Calculated properties

formula	symmetry	system	functional	remark	result	experimental value
Zr3TiC2Sn2	P3m1, No. 156	-	r²SCAN	-	bulk modulus 137 GPa	-
Al2B3P4As	R3m, No. 160	ε_biax = -3% in the (0001) plane	r²SCAN	-	volume 14.7 Å3/atom	-
Fe2Pd3Ni3 intermetallic	Pm, No. 6	ε_biax = -0.75% in the (001) plane	GGA-PBEsol	-	a 4.392 Å; unit-cell parameter b 2.616 Å; lattice parameter c 8.695 Å; ρ 10.32 g/cm³; average distance from each atom to its closest neighbor 2.503 Å; shortest bond length from Fe to its first coordination sphere 2.451 Å	-
sodium lithium ruthenium oxide NaLiRu2O6	C2, No. 5	-	MACE-MPA-0 (machine-learned potential)	doubtful: it relaxed to a cell whose proportions differ from the given one's by over 8%	volume 12.9 Å3/atom	-
PuSb	P4/mmm	-	optB86b-vdW	-	E_form -0.72 eV per atom	PuSb (Fm-3m): formation enthalpy = -150 kJ/mol (298 K)
Ta3NbO10	Cm	+0.8% biaxial strain in the (001) plane	GW (G0W0 from r²SCAN)	-	calculated energy gap 3.17 eV	-
K9NTe3	Pm-3m	-	PET-MAD-S 1.6 (machine-learned potential)	-	GH 7.85 GPa; modulus of elasticity (Hill average) 20.33 GPa; c11 27.97 GPa; c12 10.77 GPa; c44 7.39 GPa; Poisson's ratio (Hill) 0.295	-
Ni2W2Si3Ge	P4mm, No. 99	+3% shear deformation between [100] and [001]	GGA-PBEsol	-	density of states within about 0.2 eV of the Fermi energy 0.743 states/eV per atom; energy difference ΔE with respect to the unstrained lattice 1.476 meV/atom; shearing stress 1.228 GPa	-
cobalt iodide CoI3	C2/m, No. 12	-0.8% [010] uniaxial strain	DFT-LDA	doubtful	average electron effective mass 0.97 m₀	-
ruthenium germanide RuGe2	C2/m, No. 12	-	DFT-LDA	-	calculated energy gap 0.00 eV	-
Mo2GaC MAX phase	P63/mmc, No. 194	-1.6% [0001] uniaxial strain	LDA+SOC	-	density of states within about 0.2 eV of the Fermi energy 0.585 states/eV per atom	-
Ba2ZrTiN4	P4mm	-	r²SCAN	-	average electron effective mass 0.33 m₀	-